Simulation summary

## low-k organosilicate glass (SiCOH) with a 1:1 CH3:Si ratio (Si22C22O33H66 supercell), one H2O molecule, at the migration bottleneck of one glass model, centred 1.62 Å from the nearest atom before gas insertion, tightest contact 1.94 Å from guest H to host O
r2SCAN+rVV10 results
remark: not checked against measurements; the glass is a bond-switching model
permeation activation energy EP (maximum along the most favorable pathway through the glass, measured from the free gas): -0.16 eV
overall diffusion barrier along the optimal minimum-energy path (MEP) through the glass, referenced to the lowest-energy site: 0.41 eV
ZPVE contribution to the permeation energy barrier: 0.08 eV

## pristine molybdenum (110) substrate, C atom (in CH3Ga; bonded to 3 H and Ga) of reacted GaMe3 (split into CH3Ga (on Mo) and 2 × CH3 (on Mo)), surface concentration Γ = 0.89 nm⁻²
RPBE ΔSCF on r2SCAN+rVV10 geometries results
remark: not checked against measurements; other products may be lower
C 1s binding energy shift with respect to C bound to 3 H and one Ga in gaseous trimethylgallium after addition of the adsorbate-free substrate's work function: -1.41 eV

## amorphous In-Ga-Zn oxide (In:Ga:Zn = 4:2:3), In atom (neighbours O at 2.08, 2.12, 2.24, 2.26, 2.27 and 2.35 Å; nearest metal In at 2.89 Å; 5.55 Å from the defect) at an O vacancy holding one H (charge 0; as H on metal; the missing O was bonded to 2 In and 1 Zn; nearest metals In at 1.8 Å, Zn at 2.0 Å, In at 2.2 Å, In at 3.5 Å and Ga at 3.5 Å)
HSE06 on r2SCAN geometries results
remark: a learned potential made the glass; it may ionize in a larger cell; this form is never the stable one in HSE06
s-orbital spin population in the atom's PAW sphere: 0.002 electrons
p-projected spin density integrated over the atomic PAW sphere: 0.001 electrons
d-orbital spin population in the atom's PAW sphere: 0.001 electrons

## α-Al2O3 (R-3c), interstitial Al, charge 0, spin 1/2, about C3 symmetry, nucleus: Al with 3 O at 1.81 Å, part of the defect and with the most spin
DD-PBE0 on HSE06 geometries results
remark: the state is in doubt; the isotropic part lacks core polarization
²⁷Al Fermi contact coupling A_iso: 710 MHz
²⁷Al anisotropic hyperfine constant b (A∥ = a + 2b): 37.4 MHz